Simulation summary

Q: What does OFR2 give for BeZnS2 (No. 31)?
A: The energy difference ΔE with respect to the P-4m2 phase is -6.66 meV per atom.

Task: estimate the DFT-PBEsol result for GaAlN2 (No. 156).
Answer: energy difference ΔE with respect to the P-4m2 phase -7.79 meV per atom

Task: estimate the hybrid DFT (HSE06) result for BeZnTe2 (No. 26) (remark: doubtful: it includes the strain energy of another functional's geometry).
Answer: energy difference ΔE with respect to the P-4m2 phase -2.59 meV per atom

Task: estimate the DFT (r2SCAN) result for chalcopyrite InGaP2.
Answer: energy difference ΔE with respect to the P-4m2 phase -17.57 meV per atom